DFT results

formula & symmetry & system & method & remark & result \\
\hline
MoSnO4 & P213 & - & r2SCAN & doubtful: two programs disagree under PBEsol & E_form -1.9 eV per atom \\
Hf1 S3 Se1 Ta1 & No. 156 & - & rVV10 & - & elastic modulus C33 48.29 GPa; elastic modulus C44 12.65 GPa; ν (Hill average) 0.240 \\
In2 N1 P1 & No. 31 & - & r2SCAN & - & calculated E_gap 0.0 eV \\
Ag2 Be1 Ge1 Se4 & No. 82 & - & r2SCAN & - & lattice parameter a 5.936 Å; lattice parameter c 10.45 Å; ρ_calc 5.533 g cm⁻³; mean distance to the closest neighbouring atom 2.362 Å \\
ordered Ba₀.₅Sr₀.₅CaOSe & No. 156 & at the lattice parameters of BaSrCa₂O₂S₂ & r2SCAN & - & softest optical mode frequency at q = 0 (negative if unstable) 49.63 cm⁻¹ \\
Cd2 Hf1 O6 Sn1 & No. 146 & - & MACE-MPA-0 (machine-learned potential) & - & K0 162 GPa \\
As1 Ga4 In2 P3 Sb2 & No. 5 & - & LMBJ & - & me* 0.09 m_e \\
InAl4Sb5 & I-4m2 & -1.6% biaxial strain in the (001) plane & PET-OMAD-S (machine-learned potential) & - & ΔE vs. the undeformed cell 3.532 meV per atom; mean in-plane normal stress in the tension-positive convention -1.168 GPa \\